Simulation summary

Compound, System, Functional, Remark, "log10(r_net / s⁻¹) per site at 150 °C, competing reactions neglected", "log10(r_net / s⁻¹) per site at 250 °C, competing reactions neglected", "log10(r_net / s⁻¹) per site at 350 °C, competing reactions neglected"
a-SiO₂ with a surface OH coverage of 4.1 per nm², "reaction [C5H13O2Si]* + Ru(dmbd)(CO)3 → [C5H13O2Si]Ru(dmbd)(CO)2* + CO (Ru(dmbd)(CO)3 = tricarbonyl(2,3-dimethylbutadiene)ruthenium) at a full inhibitor layer of trimethoxy(propyl)silane (bound by Si(nPr)(OMe)3 + H* → SiC5H13O2* + CH4O; 2.8 per nm²), 1.45 nm² surface unit cell, gas-phase pressure of 10 Pa", transition-state theory on ωB97M-V//r2SCAN+rVV10, not checked against measurements; one patch of a glass that a learned potential made; the slab has a lower form; with estimated vibrations, -18.7, -15.8, -13.8